{"formula": "mono-H-terminated Si(111), one H per top-layer Si", "case": "etch step (*Si)GeCl3 + Cl(g) → *Si• + GeCl4(g) (Cl• breaking the last Ge-Si back bond, from the Ge side), 1.15 nm² cell", "xc": "r2SCAN+rVV10", "remark": "the saddle covers only a later part of the step; without the halogen atom's spin-orbit coupling", "zero-point energy correction to the transition-state energy, relative to the separated reactants [eV]": 0.00}
{"formula": "amorphous SiBCN with 8% H (modelled as Si28B24N54C8H10)", "case": "reaction Si-N + NH3 → Si-NH2 + H-N of one molecule with one Si-N bond, at one 1.74 Å bond picked as typical, with the attacked Si bonded to 4 N, and the leaving N to 1 B and 2 Si at angles of 116° and 121° to the bond", "xc": "r2SCAN+rVV10", "remark": "the glass is a bond-switching model; other bonds change too; this glass's gap and easiest reactions may be those of defects; the attacked bond doesn't fully break", "zero-point energy correction to the transition-state energy relative to the free gas and the empty glass [eV]": 0.02, "reaction-energy zero-point correction ΔZPE (free gas and pristine glass as reference) [eV]": 0.14}